{"formula": "amorphous In-Ga-Zn oxide (In:Ga:Zn = 1:3:2)", "case": "In atom (bonded to 5 O; to 6 O without the defect; 2.46 Å from the defect) at an O vacancy (charge 0; the missing O was bonded to 3 In and 1 Ga; nearest metals Ga at 1.7 Å, In at 2.2 Å, In at 2.5 Å, In at 2.6 Å and Zn at 3.1 Å)", "xc": "LAK on r2SCAN geometries", "remark": "such values missed their lab check, which had only other elements; a learned potential made the glass", "QCC C_Q for In-115 [MHz]": 184}
{"formula": "self-trapped holes (a peroxide at charge +2) in amorphous In-Ga-Zn oxide (In:Ga:Zn = 3:2:1)", "case": "on atoms within a few Å of an O site at the top of the valence band, originally bonded to Zn at 1.90 Å, In at 2.08 Å, In at 2.10 Å", "xc": "HSE06 (relaxed in HSE06)", "remark": "a learned potential made the glass; not checked against measurements, and a related check on crystals missed; one site in one model", "effective correlation energy U_eff [eV]": -0.54}
{"formula": "an O vacancy with added F near the interface of amorphous SiO2 on amorphous InGaZnO4 (model 2)", "case": "0.5 Å into the amorphous InGaZnO4 from interface 2", "xc": "r²SCAN", "remark": "one site in one model; the defect moves or rebonds away from this site; a lower structure may be missing; not checked against measurements", "energy released on binding a free F atom, with the Fermi level at the valence-band maximum of amorphous InGaZnO₄ [eV]": 3.35, "binding energy Eb referenced to an isolated F atom, positive for a bound state, for the Fermi level at the middle of the amorphous InGaZnO₄ band gap [eV]": 4.10, "dissociation energy for release of a free F atom, EF = E_CBM of a-InGaZnO₄ [eV]": 4.86}
{"formula": "P21/c monoclinic phase of ZrO₂ with Be dopants at 3.12% of cation sites and charge-neutralizing O vacancies at 1.56% of sites", "case": "+2% biaxial strain relative to the polar phase's (111) plane, lowest-energy orientation for this phase, one Zr₃₁BeO₆₃ SQS cell", "xc": "r2SCAN+rVV10", "volume per cation site [Å^3]": 33.93, "σ∥ (mean in-plane stress, tensile positive) [GPa]": -0.8}
{"formula": "low-density amorphous InGaZnO₄ (5.24 g/cm³)", "case": "In atom (bonded to 5 O; 3.74 Å from the defect) at interstitial H (charge -1; as H on metal; nearest metals Zn at 1.6 Å, Zn at 2.6 Å, Ga at 2.7 Å, Zn at 3.1 Å and In at 3.1 Å)", "xc": "r²SCAN", "remark": "not checked against measurements; a learned potential made the glass; usually not the lowest form at this charge; without the cell's charged background, about 0.2 eV higher per unit of positive charge; with the core hole its sign may differ", "ΔEB(In 1s, initial state) with respect to the pristine-film In average [eV]": -0.57, "initial-state In 1s core-level binding energy shift relative to the same atom in the defect-free structure [eV]": -0.05}
{"formula": "β-Si3N4", "sg": "P63/m", "case": "Ge on Si's site next to a vacancy of N, on the N site with 3 Si neighbours at a mean 1.73 Å, net spin 1 μB at charge 0 and 0 μB at charge -1, in a metastable form at charge -1", "xc": "DD-r2SCAN", "remark": "such values missed their lab check", "vertical emission energy for recombination of a conduction band electron with the defect in charge state 0 [eV]": 2.12, "vertical electron photoionization energy of the defect in charge state -1 [eV]": 4.47, "vertical emission energy for radiative hole capture at charge state -1 [eV]": 2.48, "vertical hole photoionization energy of the defect in charge state 0 [eV]": 4.83}
{"formula": "amorphous HfO2 with 6.7 OH per nm², then modified (OH replaced by F: 0.8 per nm²)", "case": "recoil ejection of HfF from the surface, kick along the outward normal to the group HfF as a whole, which has 6 Hf-O bonds to the surface and whose Hf lies 1.67 Å below the highest atom, 1.19 nm² cell at 0 K", "xc": "r²SCAN", "remark": "a learned potential made the glass", "mean length of its Hf-O bonds to the surface (before the kick) [Å]": 2.17, "Hf-F bond length within the group (before the kick) [Å]": 1.97, "group Bader charge q_Bader before recoil [e]": 1.93, "pre-recoil Bader charge QB of the Hf that receives the kick [e]": 2.67, "mean Bader charge ⟨q_O⟩ of its bonding partners before the recoil [e]": -1.32}
{"formula": "quartz (SiO₂)", "sg": "P3₂21, trigonal", "case": "Sb dopant on a Si site, charge 0, spin 1/2, about C1 symmetry, nucleus: Si with 4 O at 1.61 to 1.62 Å, 3.34 Å from the atom with the most spin", "xc": "PBEsol on HSE06 geometries", "spin density integrated over the atom's Voronoi cell [electrons]": 0.004}
{"formula": "Ru(0001), with a quarter layer of O in hcp hollows (2×2)", "case": "surface Ru atom (bonded to 9 Ru, and to O of the adsorbate; 1.2 Å below the adsorbate-free surface's top heavy atom) beside intact adsorbed acetylacetone (enol), coverage 0.99 per nm²", "xc": "PBEsol ΔSCF on r2SCAN+rVV10 geometries", "remark": "its lab check passed, but had no case like this", "Ru 3d5/2 core-level binding energy relative to EF (calibrated against one experimental peak) [eV]": 279.77, "Ru 3d5/2 binding energy shift relative to the substrate peak [eV]": -0.22}
{"formula": "Al(CH₃) overlayer on Cu(111)", "case": "simulation cell of 0.9 nm² in the surface plane", "xc": "RPBE//rev-vdW-DF2", "remark": "not checked against measurements; lies above a mixture of thinner and denser layers in rev-vdW-DF2", "E_form per adsorbate (mean, 3.3 nm⁻², reference states Al(s), CH₄(g), H₂(g)) [eV]": 0.27, "E_form per adsorbate (mean, 11.1 nm⁻², reference states Al(s), CH₄(g), H₂(g)) [eV]": 1.08}
{"formula": "polar orthorhombic (Pca21) Hf₀.₅Zr₀.₅O₂ with Sn on 6.25% of the cation sites", "case": "zero external stress, one Hf₁₅Zr₁₅Sn₂O₆₄ SQS supercell, one domain, index 1 for the long axis and 3 for the polar axis, pointing along P relative to fluorite", "xc": "LDA", "remark": "not checked against measurements", "stress-form piezoelectric constant (e33) [C m⁻²]": -1.76, "stress-form piezoelectric constant (e31) [C m⁻²]": -1.57, "stress-form piezoelectric constant (e32) [C m⁻²]": -1.60, "stress-form piezoelectric constant (e15) [C m⁻²]": -0.22, "stress-form piezoelectric constant (e24) [C m⁻²]": 0.67}
{"formula": "S in place of one Si atom 3.1 Å below the Si-terminated PtSi(011) surface", "case": "axes b < a < c", "xc": "rev-vdW-DF2", "height of the sulfur atom over the uppermost atoms of the pristine surface [Å]": -3.06, "deviation of the sulfur atom from the regular lattice position [Å]": 0.06, "closest sulfur–platinum contact distance [Å]": 2.48, "closest sulfur–silicon contact distance [Å]": 2.96, "partial charge on S from Bader analysis [e]": -0.22, "maximum relaxation distance of any host atom [Å]": 0.21}
{"formula": "Rh", "sg": "Fm3̄m, cubic", "case": "[010] step on the (100) surface, unreconstructed monolayer-high step modeled by a (501) vicinal slab with 9.4 Å terraces, site-averaged over Rh having 8 neighbors within a radius of 3.20 Å", "xc": "PBEsol", "atomic shift from the bulk-truncated position perpendicular to the vicinal plane (positive toward the vacuum) [Å]": -0.09, "mean bond-length relaxation (d − d_bulk)/d_bulk [%]": -1.2, "εd − EF (occupied states only) [eV]": -2.42}
{"formula": "step in which adsorbed IrCl(CO)₃ and adsorbed B react to give adsorbed Ir(CO)₃ and adsorbed BCl on Ir(111)", "xc": "rev-vdW-DF2", "transition-state Ir–Cl bond length for the bond being broken [Å]": 2.75, "transition-state Cl–B distance for the bond being formed [Å]": 2.52, "magnitude of the imaginary frequency at the transition state in the rigid-slab approximation [cm-1]": 94, "q_Bader(ads) at the TS [e]": 0.02, "ΔE_ZPE‡ for the forward reaction [eV]": -0.01}
{"formula": "zinc-blende InP", "sg": "F-43m", "case": "Nb on In's site, charge +2, no free-carrier scattering, 1e20 defects/cm³", "xc": "PBEsol (partly with r2SCAN force constants) + T-matrix and Boltzmann transport", "remark": "the same calculation in r2SCAN missed its lab check on dopants that give free carriers; from a small supercell, whose images affect the defect strongly", "lattice thermal conductivity κL at 300 K in the mass-only approximation for defect scattering [W/m-K]": 45.6}
{"formula": "gaseous MoCp2H⁺", "case": "triplet, cation of: bis(cyclopentadienyl)hydridomolybdenum", "xc": "r2SCAN-D4//ωB97X-D3(BJ)", "remark": "the singlet is spin-contaminated, so the true gap is probably about twice this", "E(singlet) − E(triplet) [eV]": 0.27}
{"formula": "Ta3B2", "sg": "P4/mbm", "xc": "LAK", "remark": "not checked against measurements", "ρ₀λ product along a (constant mean free path approximation) [×10⁻¹⁶ Ω m²]": 18.3, "ρ₀λ product along c (constant mean free path approximation) [×10⁻¹⁶ Ω m²]": 11.8, "directionally averaged resistivity–mean free path product, constant-λ approximation [×10⁻¹⁶ Ω m²]": 15.4}
{"formula": "reaction Mo(cyclo[C(CH2CH2)CHCHCHCH])(EtCp)* → Mo(EtCp)* + cyclo[C(CH2CH2)CHCHCHCH]* on Mo(110)", "xc": "optB88-vdW//rev-vdW-DF2", "remark": "the same calculation in rev-vdW-DF2 missed its lab check", "Ea from the adsorbed reactant [eV]": 0.35}
{"formula": "wz-AlN with a cation-site Er concentration of 50%", "case": "zero external stress, single Al₂₄Er₂₄N₄₈ SQS cell, lowest-lying free (unconstrained) switching path found, 48-f.u. cell", "xc": "r2SCAN+rVV10", "remark": "4f levels left out", "saddle-point volume per cation site [Å^3]": 27.15, "c/a ratio at the saddle point": 1.431, "calculated bandgap energy (at the transition state) [eV]": 2.47}
{"formula": "the reactant complex of the gas-phase ligand exchange MoO2F2 + Al(CH3)2Cl → MoO2ClF + Al(CH3)2F", "case": "singlet", "xc": "ωB97X-D3(BJ)", "S − ΣS(free reactants) at 298 K, 1 bar [J/(mol K)]": -178.3, "oxygen–aluminum interatomic distance for the additional bond joining the reactants [Å]": 1.88, "Mayer bond order for the additional inter-reactant O-Al bond": 0.57, "Hirshfeld charge of the first reactant fragment [e]": 0.00}
{"formula": "the aqueous cleavage of the Sc-N bond of Sc(OH)2(H2O)-NHSc(OH)2(H2O) (a cluster model of ScN) by acid hydrolysis with H3O⁺", "case": "3 further explicit waters, etchant at 1 mol/L, hydrolysis", "xc": "r2SCAN-D4/SMD//B3LYP-D4", "remark": "this method missed its lab check; includes the metal's uptake of water; the metal may hold too few waters; forms with a further bridge, which can be much lower, were left out", "ΔG(separated reactants → reactant complex) at 25 °C [kJ mol⁻¹]": -102.8, "Gibbs energy of the transition state relative to the separated reactants (Sc-N breaks and H transfer, 25 °C) [kJ/mol]": -51.3, "Gibbs free energy change from the separated reactants to the product complex at 25 °C [kJ mol⁻¹]": -147.4}
{"formula": "dissociation of adsorbed CH₂NH₂ into adsorbed CH₂NH and H on the Al/Ni-terminated NiAl(110) surface", "xc": "harmonic transition-state theory on optB88-vdW//rev-vdW-DF2", "remark": "the same calculation in rev-vdW-DF2 missed its lab check on barriers", "log₁₀ of the forward rate constant kf (s⁻¹) at 200 °C": 4.0, "log₁₀ of the forward rate constant kf (s⁻¹) at 300 °C": 5.6, "log₁₀ of the forward rate constant kf (s⁻¹) at 400 °C": 6.7, "log10 kb (s⁻¹ per site, unit coverages) at 300 °C": 4.8}
{"formula": "dissociative electron capture by gaseous Os(OH)₂ to form the Os(OH)⁻ anion and neutral OH", "xc": "ωB97M-V//ωB97X-D3(BJ)", "remark": "not checked against measurements; a ground state's spin is unsure", "thermochemical threshold Eth(0 K) [eV]": 3.28}
{"formula": "Ta₂AlC", "sg": "P6₃/mmc, hexagonal", "case": "bound H–vacancy pair, with the vacancy on the Ta site,, 1 Al and 2 Ta around the hydrogen atom", "xc": "RPBE on rescaled r2SCAN geometries", "remark": "not checked against measurements", "vacancy trapping energy of interstitial hydrogen neglecting zero-point energy (positive when trapping is favorable) [eV]": 0.39, "trapping energy of interstitial hydrogen at the vacancy (positive if trapping is favourable, including r2SCAN zero-point energy) [eV]": 0.33}